{"formula": "bare α-Al2O3(0001)", "case": "Al atom (bonded to O and 2 C, and to 3 O of the surface) of intact adsorbed AlMe2(OiPr), coverage 0.73 per nm²", "xc": "PBEsol ΔSCF on r²SCAN+rVV10 geometries", "remark": "its lab check passed, but had no case like this; its calibration, in a metal, may not carry over; at best metastable, as a reacted form is lower", "Al 2p3/2 binding energy (referenced to the vacuum level of the adsorbate-free surface, calibrated to one measured line) [eV]": 79.67}